DFT-PBEsol run on Cu12AlZnBi2 [P-6m2, #187] finished: electronic density of states near the Fermi level (within about 0.4 eV) = 0.316 states/eV per atom
PET-OMat-S (machine-learned potential) run on ZrTi2N3 [Immm, #71] finished: volume per atom = 11 A^3/atom
PET-OMat-S (machine-learned potential) run on AuCu2AsSe3S [Cm, #8] finished: incompressibility = 60 GPa
DFT-r2SCAN run on Nb2O5 [Pmmn], (010) surface, 12.9 Å film finished: computed smallest valence-to-conduction band gap at the same k-point = 2.691 eV; vs experiment: bulk Nb2O5 (orthorhombic, Pbam): band gap 3.5 eV
rev-vdW-DF2 run on t-barium tetrafluorostannate finished: a = 4.392 Å, unit cell dimension c = 10.83 Å, crystal density = 5.279 g/cc, mean distance to the closest neighbouring atom = 2.344 Å, average interlayer spacing = 10.83 Å; vs experiment: a = 4.356, c = 11.289 Å (tetragonal), density 5.15 g/cm³ (tetragonal, X-ray density)
PW91 run on L12 MnPt3(111) surface [Pm-3m, #221], 4.5 Å slab finished: work function = 5.2 eV
DFT-PBEsol run on NaBiSn2O6 [R3] finished: crystal density = 7.213 g/cc, mean distance to the closest neighbouring atom = 2.117 Å, a = 5.668 Å, unit cell dimension c = 14.04 Å, average bond length from Sn to its 3 closest atoms = 2.052 Å
DFT (LDA) run on GeSi3C3Sn [P3m1, #156], neutral missing Si atom (v_Si) (next to 4 C), 32-atom cell, μi = μi(pure element) (remark: doubtful) finished: formation enthalpy = 4.5 eV
DFT (LDA) run on Mo2S3Se [Pmn21] (remark: doubtful: it includes the strain energy of another functional's geometry) finished: E_form = -1.0 eV atom⁻¹
DFT-PBEsol run on rhombohedral germanium selenide [R3m, #160], neutral missing Se atom (v_Se), 32 atoms/cell finished: mean radial displacement of the defect's first coordination shell (positive outward) = -0.199 Å, maximum change in position of a host atom = 0.835 Å
DFT-r2SCAN run on InAlSb2(11-20) surface [R3m, #160], 6.7 Å slab finished: EA = 4.7 eV
DFT (LDA) run on MgScGaO4(11-20) surface [R3m, #160], 8.2 Å slab (remark: doubtful: it includes the strain energy of another functional's geometry) finished: surface energy per unit area = 1.4 J/m²